O vacancy with added N near the amorphous ZrO2/amorphous Al2O3 interface, distance from interface 1 into the amorphous Al2O3: 0.1 Å by r²SCAN (remark: one site in one model; the defect moves or rebonds away from this site; a lower structure may be missing; includes a wider rearrangement of the stack; not checked against measurements) -> binding energy (positive if bound) relative to a free N atom (Fermi level at mid-gap of amorphous ZrO2) 2.82 eV